Calculated properties

BiSc$_2$Se in P-6m2, hexagonal; r²SCAN+rVV10; cell volume per atom 24 Å³ per atom